First-principles data

Ba2CaMgN8 [C2] / optB88-vdW (remark: doubtful: it includes the strain energy of another functional's geometry) / energy of mixing from BaCaN4 and BaMgN4 in the C2 structure 32.69 meV/atom